Sc3Ga5O12 (P-1) | r²SCAN | net magnetic moment 0.00 μB per atom
clinopyroxene cobalt metagermanate | r²SCAN | formation energy -1.54 eV per atom
SrPd2Al (Pmmn), face: (0 0 1) | r²SCAN | surface energy of the lowest termination of (001) 0.45 J/m² | work function of the lowest termination of (001) 2.79 eV
Sr2SnO4 (distrontium stannate) (Cmce, no. 64), selenium in an interstitial position | r2SCAN, against HSE06's band edges | defect's donor level, below the conduction-band bottom 2.72 eV | defect's acceptor level, above the valence-band top 3.44 eV | defect's deepest level, from the nearer band edge 1.89 eV
Ca2Nb3O8 (C2/m, no. 12) | r²SCAN | bulk modulus 137 GPa
InGaS3 (P61, no. 169) | r2SCAN+rVV10, averaged at 300 K | mean hole mass 3.04 mₑ
ScInS3 (C2/m, no. 12) | r2SCAN+rVV10 | formation energy -1.41 eV per atom
TiV2 (I4/mmm, no. 139) | r2SCAN+rVV10 | largest atomic moment 1.73 μB | magnetisation 0.00 T | size of the spin polarisation at Fermi level 0.00 % | lead of parallel spins over the best other order -89 meV per magnetic atom